At the r2SCAN on r2SCAN+rVV10 geometries level, a surface Hf atom (bonded to 6 O, and to Cl of the adsorbate; 1.3 Å below the adsorbate-free surface's top heavy atom; one of 4 alike) beside reacted SiMeCl3 (split into CH3Cl2Si (on Hf and O) and Cl (on Hf)) on pristine monoclinic HfO₂(1̄11) (adsorbed at a surface density of 0.76 × 10¹⁴ per cm²) (remark: other products may be lower) shows a ground-state Bader charge of Hf of 2.62 e, an atoms-in-molecules (AIM) charge on Hf with the core vacancy present and its charge counted of 2.74 e and an initial-state Hf 4f7/2 CLS range over like atoms (max − min) of 0.46 eV.